formula & space group & case & observed & theory & remark & result \\
\hline
rhombohedral WMoN & No. 160 & at 4.5 GPa & - & DFT (PBEsol) & - & density of states within about 0.2 eV of the Fermi energy 0.542 states/eV per atom; average Fermi velocity 4.101 10⁵ m/s \\
orthorhombic Sn4PbSi3 & No. 25 & - & - & LAK & doubtful & density of states within about 0.2 eV of the Fermi energy 0.046 states/eV per atom \\
tetragonal ZrVC2 & No. 123 & - & - & RPBE & - & density of states within about 0.2 eV of the Fermi energy 0.507 states/eV per atom; average Fermi velocity 3.828 10⁵ m/s \\
Ba2TaIrO6 & P4/mmm & - & - & WC & - & density of states within about 0.2 eV of the Fermi energy 0.265 states/eV per atom \\
hexagonal ordered Hf0.25Zr0.75N & No. 187 & -2.25% biaxial strain in the (0001) plane & - & DFT (LDA) & doubtful: the k-mesh, or the interpolation on it, may be too coarse & density of states within about 0.2 eV of the Fermi energy 0.293 states/eV per atom \\
orthorhombic Ni3Fe & No. 59 & - & Ni3Fe (phase not stated): ordered moment 2.97 μB (for Fe, ordered alloy, order about 0.9 assumed, neutron diffraction) & DFT (PBE) & - & density of states within about 0.2 eV of the Fermi energy 0.891 states/eV per atom; spin polarization near the Fermi level -63.79 %; largest local spin magnetic moment μ_spin 2.844 Bohr magnetons; structural energy difference relative to the Pm-3m form 18.12 meV per atom \\
hexagonal Sc3TiO6 & No. 189 & on the lattice of Y3TiO6 & - & DFT (PBEsol) & - & density of states within about 0.2 eV of the Fermi energy 0.646 states/eV per atom; spin polarization near the Fermi level 43.06 %; largest local spin magnetic moment μ_spin 0.300 Bohr magnetons \\
hexagonal TaTiCo6 & No. 187 & on the lattice of TaVCo6 & - & DFT (r2SCAN) & - & density of states within about 0.2 eV of the Fermi energy 0.837 states/eV per atom \\